Within r2SCAN molecular dynamics, the recoil ejection of F from the surface of fluorinated α-Al2O3(0001), with 15.3 bridging F per nm² (kick 25° from the outward normal at a random open azimuth to the F atom, which has 2 F-Al bonds to the surface and is outermost, 1.37 nm² cell at 0 K, one trajectory after a recoil of 9.549 eV) is found to have an out-of-plane kinetic energy of the fluorine atom at 67.68 fs of 1.19 eV.